DFT results

At the r²SCAN level, hexagonal Hf2NbZn6 (No. 191) shows a volume of 16.1 Å³/atom. At the r²SCAN level, orthorhombic Y2RhSi (No. 38) shows a volume of 21.9 Å³/atom. At the r2SCAN+rVV10 level, monoclinic C10H16ClNO (No. 4) shows a volume of 9.0 Å³/atom. At the r2SCAN+rVV10 level, monoclinic Rb3AcU2Te6 (No. 12) shows a volume of 40.5 Å³/atom. According to r2SCAN+rVV10, Sr3PdAs4 (Immm) has a volume of 26.9 Å³/atom. At the r2SCAN+rVV10 level, monoclinic Sr2(O2)Br3 (No. 12) shows a volume of 26.5 Å³/atom. According to r²SCAN, orthorhombic LaY4P5 (No. 71) has a volume of 24.0 Å³/atom. According to r²SCAN, hexagonal MnGaAm3S7 (No. 173) has a volume of 21.9 Å³/atom. According to r²SCAN, tetragonal Sc4ZrZn5 (No. 123) has a volume of 18.4 Å³/atom. According to r2SCAN+U, trigonal PbBiPuO6 (No. 163) has a volume of 16.4 Å³/atom. At the r2SCAN+rVV10 level, spinel CdSc2Se4 shows a volume of 25.3 Å³/atom. According to r2SCAN+U, monoclinic Ce4ReBr5 (No. 12) has a volume of 34.7 Å³/atom.